Calculated properties

Q: What does r²SCAN+rVV10 give for KLaTi$_{2}$O$_{6}$ [Amm2]?
A: The electron effective mass m* is 1.00 m0.

Q: What does PBE give for beta-Sn$_{3}$N$_{4}$ (remark: doubtful: the gap is so narrow that the bands may be inverted)?
A: The electron effective mass m* is 0.09 m0.